Calculations on SiCl2 in Pnma, #62 with r²SCAN+rVV10 shifted to the HSE06 gap yield a long-wavelength refractive index of 1.86, an optical dielectric constant of 3.45, an index of refraction at 589 nm of 1.95, a long-wavelength birefringence of 0.134, an optical birefringence at 589 nm of 0.298 and an Abbe no. of 7.4.
Calculations on Sr2ZnAsP in Cmc2_1, #36 with HSE yield a calculated Eg (direct) of 1.25 eV and a calculated band gap including spin-orbit coupling of 1.23 eV.
Calculations on SrAuCrTe3 in P2_1/m, #11 with r²SCAN+rVV10 yield a shear modulus of 19.5 GPa, an E-modulus of 50.8 GPa, a Poisson's ratio of 0.30, a density ρ of 7.31 g/cm^3, a bulk modulus under hydrostatic loading of 41.1 GPa and a universal anisotropy index A^U of 2.1.
With r²SCAN, we obtain for Ba2InV3O11 in P2_1/c, #14 a V/N of 14.9 Å^3/atom.
Calculations on C26H36N2O2 in P-1, #2 with r²SCAN+rVV10 yield a shear modulus of 7.1 GPa, an E-modulus of 17.9 GPa, a Poisson's ratio of 0.27, a density ρ of 1.32 g/cm^3, a bulk modulus under hydrostatic loading of 12.1 GPa and a universal anisotropy index A^U of 2.9.
With HSE, we obtain for Cs3FeF6 in Fm-3m, #225 a calculated band gap of 5.33 eV.
With r²SCAN, we obtain for Sc2RuCu in P4/mmm, #123 a V/N of 16.7 Å^3/atom.
With r²SCAN, we obtain for BaZrO3 in I4/mcm, #140 a mean net atomic charge of Ba from Bader analysis of 1.58 e, a mean net atomic charge of Zr from Bader analysis of 2.64 e and a mean net atomic charge of O from Bader analysis of -1.41 e.
Calculations on Ti6ON in P-31c, #163 with r²SCAN yield a shortest Ti–N distance of 2.06 angstrom and a shortest Ti–O distance of 2.08 angstrom.
Calculations on Zr3GeB in Cmcm with r²SCAN yield a mean imaginary part of the interband dielectric function from 800 to 2500 nm of 27.
With r²SCAN, we obtain for Pd4GaBi5 in C2/m, #12 an unscreened free-electron (Drude) plasma energy of 4.11 eV, a smallest principal Drude plasma energy ħω_p of 2.98 eV, a first (lowest) plasmon energy of 11.48 eV, a plasmonic figure of merit −ε′/ε″ at 633 nm of 0.33, a total solar absorptance of an opaque surface of 37 % and a T_lum (film thickness 10 nm) of 22 %.
Calculations on NiRhPt2 in P4/mmm, #123 with r²SCAN (remark: metallic, and in good metals electrons carry most of the heat) yield a B/G of 2.30, a speed of sound (longitudinal) of 4.83 km s⁻¹, a transverse sound velocity of 2.53 km s⁻¹, an average acoustic velocity of 2.83 km s⁻¹, a Debye temperature of 350 K and an amorphous limit of the lattice thermal conductivity of 0.95 W/m·K.
Calculations on Au2InTe4 in I4_1/amd, #141 with r²SCAN+rVV10 yield an imaginary dielectric function ε2 (interband only) at 0.5 eV of 3.9, an imaginary dielectric function ε2 (interband only) at 0.75 eV of 0.95, an imaginary dielectric function ε2 (interband only) at 1 eV of 1.6, an imaginary dielectric function ε2 (interband only) at 1.25 eV of 9.3, an imaginary dielectric function ε2 (interband only) at 1.5 eV of 13 and an imaginary dielectric function ε2 (interband only) at 2 eV of 17.
Calculations on Y6BiSb2As3 in C2/m, #12 with r²SCAN+rVV10 yield an imaginary dielectric function ε2 (interband only) at 0.5 eV of 4.8, an imaginary dielectric function ε2 (interband only) at 0.75 eV of 3.4, an imaginary dielectric function ε2 (interband only) at 1 eV of 8.8, an imaginary dielectric function ε2 (interband only) at 1.25 eV of 14, an imaginary dielectric function ε2 (interband only) at 1.5 eV of 13 and an imaginary dielectric function ε2 (interband only) at 2 eV of 10.
Calculations on V3PdCu in I4mm, #107 with r²SCAN yield a magnetic moment of 0.00 μ_B/atom.
Calculations on HfZr2Ge2 in P4/mbm, #127 with r²SCAN yield a 4p orbital population per Ge atom (occupied states) of 3.0 and a centre of gravity of the occupied Ge 4p states with respect to the Fermi energy of -3.02 eV.
With r²SCAN, we obtain for Ba4Au3Bi in I4/mmm, #139 an imaginary dielectric function ε2 (interband only) at 0.5 eV of 19, an imaginary dielectric function ε2 (interband only) at 0.75 eV of 11, an imaginary dielectric function ε2 (interband only) at 1 eV of 8.9, an imaginary dielectric function ε2 (interband only) at 1.25 eV of 13, an imaginary dielectric function ε2 (interband only) at 1.5 eV of 14 and an imaginary dielectric function ε2 (interband only) at 2 eV of 14.
Calculations on Ba2LaAg2TaO8 in P4/mmm, #123 with r²SCAN yield an unscreened free-electron (Drude) plasma energy of 3.20 eV, a smallest principal Drude plasma energy ħω_p of 0.47 eV, a first (lowest) plasmon energy of 1.85 eV, a threshold photon energy ħω_ib for interband absorption of 1.41 eV, a transparency window width above the plasmon energy of 0.00 eV and a total solar absorptance of an opaque surface of 70 %.
With r²SCAN, we obtain for Sr2Mg12Pt7 in P-6, #174 a shortest Mg–Pt distance of 2.59 angstrom and a shortest Sr–Pt distance of 3.31 angstrom.
With HSE, we obtain for AuIn2Te in Pmn2_1, #31 a calculated band gap including spin-orbit coupling of 0.00 eV.
Calculations on Bi2MgHfO6 in R3, #146 with r²SCAN shifted to the HSE06 gap with spin–orbit coupling yield a n(E ⊥ c) at 589 nm of 2.42 and an index of refraction for c-polarized light (589 nm) of 2.35.
Calculations on TlSrPO4 in P2_1/m, #11 with r²SCAN+rVV10 yield a V/N of 17.0 Å^3/atom.
Calculations on AgTi(SO4)2 in C2/m, #12 with r²SCAN+U yield a Vzz(S) of -2.99 ×10²¹ V/m², an asymmetry parameter η of the S EFG tensor of 0.28, a modulus of the sulfur nuclear quadrupole coupling e²Qq/h of 5.02 MHz and a maximum sulfur nuclear quadrupole resonance (NQR) frequency of 2.54 MHz.
Calculations on Cs3Ag3Sb2 in R-3m, #166 with r²SCAN+rVV10 yield a Vzz(Ag) of -18.9 ×10²¹ V/m², an asymmetry parameter η of the Ag EFG tensor of 0.16, a Vzz(Sb) of 5.02 ×10²¹ V/m², an asymmetry parameter η of the Sb EFG tensor of 0.00, a modulus of the antimony nuclear quadrupole coupling e²Qq/h of 65.9 MHz and a maximum antimony nuclear quadrupole resonance (NQR) frequency of 19.8 MHz.
Calculations on Na4La2Br9 in P-3c1 with r²SCAN+rVV10 yield a 5d orbital population per La atom (occupied states) of 1.7, a 4f orbital population per La atom (occupied states) of 0.2, an occupied La 4f band center relative to the valence band maximum of -2.71 eV, a 4p orbital population per Br atom (occupied states) of 5.5 and an occupied Br 4p band center relative to the valence band maximum of -4.48 eV.
With r²SCAN+rVV10, we obtain for C6H10N2S2 in C2/c, #15 a 2p orbital population per C atom (occupied states) of 2.8, an occupied C 2p band center relative to the valence band maximum of -6.11 eV, a 1s orbital population per H atom (occupied states) of 0.7, an occupied H 1s band center relative to the valence band maximum of -5.98 eV, a 2p orbital population per N atom (occupied states) of 3.0 and an occupied N 2p band center relative to the valence band maximum of -5.91 eV.
Calculations on Ti6TaSn in Amm2 with r²SCAN yield a product of resistivity and electron mean free path along the least favourable axis of 25.4 ×10⁻¹⁶ Ω m².
With r²SCAN+U, we obtain for MoF3 in Pm-3m an E above hull of 28 meV/atom and a density ρ of 3.66 g/cm^3. As measured, MoF3 (R-3c) has a density of 4.64 g/cm³.
With r²SCAN, we obtain for Ir2Zn5 in C2/c, #15 a N(EF) of 0.20 per eV per atom.
With r²SCAN, we obtain for FeNi9Cu2 in P4/mmm a product of resistivity and electron mean free path along the least favourable axis of 9.19 ×10⁻¹⁶ Ω m² and a current spin polarization of 68 %.
With r²SCAN, we obtain for Sc3Cu8In in P3m1, #156 a mean Bader atomic volume of scandium of 11.3 Å^3, a mean Bader atomic volume of copper of 15.2 Å^3 and a mean Bader atomic volume of indium of 19.9 Å^3.
Calculations on TaVGeC in P6_3mc, #186 with r²SCAN yield a plasma frequency ωp of 4.16 eV, a r.m.s. Fermi speed of 4.72 ×10⁵ m/s, a product of electrical resistivity ρ and carrier mean free path λ of 15.0 ×10⁻¹⁶ Ω m², a lowest free-carrier plasma energy of 4.11 eV, an ωp,max of 4.26 eV and a ρλ product along the best axis of 14.9 ×10⁻¹⁶ Ω m².